* amorphous SiO2 on amorphous InGaZnO4 (model 2), O atom (bonded to 1 Si at 1.61 Å, 1 Zn at 1.97 Å and 1 In at 2.37 Å; 5.7 Å from the defect's centre; 0.1 Å into the amorphous SiO2 from the interface) at an O vacancy with added H (charge +1; 1.0 Å into the amorphous InGaZnO4 from the interface) in a stack: HSE06 ΔSCF (remark: atoms' shifts narrowly missed their lab check; one small model of the interface; includes a wider rearrangement of the stack) O 1s core-level shift relative to the same atom in the defect-free structure 0.17 eV